We ran PBEsol+DMFT on La2CoNiSe6 [No. 148] and found that its largest lasting magnetic moment of any d shell in the paramagnetic regime is 0.502 μB, its largest equal-time local magnetic moment of any d shell is 1.455 μB and its quasiparticle mass renormalization is 1.513.